Within DFT-PBE, ordered In$_{0.5}$Ga$_{1.5}$O$_3$ in Cm is found to have an effective mass of electrons of 0.18 mₑ. Within DFT-PBE, Mg$_2$CdZnS$_4$ in Pm is found to have an effective mass of electrons of 0.20 mₑ. Within DFT-PBE, Ga2GeSiO7 in Cm (on the lattice of In2GeSiO7) is found to have an effective mass of electrons of 0.24 mₑ. Within DFT-PBE, ordered AlP$_{0.5}$As$_{0.5}$ in R3m is found to have an effective mass of electrons of 0.33 mₑ. SnSi$_5$C$_6$ in Cm (ε$_{biax}$ = -3% in the (001) plane) was studied in GFN1-xTB (tight binding) (remark: doubtful), where its effective mass of electrons equals 0.42 mₑ. Within DFT-r2SCAN, K$_5$RbI$_6$ in #12 is found to have an effective mass of electrons of 0.34 mₑ. Within DFT-PBE, ScSb$_3$Se$_3$Te$_3$ in Cm (under 2 GPa) (remark: doubtful) is found to have an effective mass of electrons of 0.30 mₑ. CSiO$_4$ in Imm2 (under 7.5 GPa) was studied in DFT-PBE, where its effective mass of electrons equals 0.67 mₑ. Within PBE+D3(BJ), AlB$_5$As$_6$ in Amm2 is found to have an effective mass of electrons of 0.14 mₑ. GaAl$_5$P$_3$As$_3$ in P3m1 was studied in rev-vdW-DF2, where its effective mass of electrons equals 0.37 mₑ. 8H-SiC in P63mc (-0.75% uniaxial strain along [11-20]) was studied in DFT-PBE, where its effective mass of electrons equals 0.38 mₑ. Experimentally, unstrained SiC (α, wurtzite, P63mc) has an electron mass of 0.6 m_e. Within DFT (LDA), a 2D sheet of SnBiSbTe$_4$ (uniaxially strained in-plane by +2%, normal to a shortest lattice vector) is found to have an effective mass of electrons of 0.10 mₑ.